Sc2(CN2)3 in C2/m
functional: r²SCAN with spin–orbit coupling
valence spin splitting: 0.00 meV
valence spin splitting coefficient α: 0.00 eV Å
conduction spin splitting: 0.00 meV
conduction spin splitting coefficient α: 0.00 eV Å

C₁₂H₁₆INO₂S in P2₁
functional: r²SCAN with spin–orbit coupling
valence spin splitting: 17 meV
valence spin splitting coefficient α: 0.16 eV Å
conduction spin splitting: 2 meV

pyrite-type RuS₂
functional: r²SCAN with spin–orbit coupling
valence spin splitting: 0.00 meV
valence spin splitting coefficient α: 0.00 eV Å
conduction spin splitting: 0.00 meV
conduction spin splitting coefficient α: 0.00 eV Å

Rb₂PbTe₃O₁₂ in R3̄m
functional: r²SCAN with spin–orbit coupling
valence spin splitting: 0.00 meV
valence spin splitting coefficient α: 0.00 eV Å
conduction spin splitting: 0.00 meV
conduction spin splitting coefficient α: 0.00 eV Å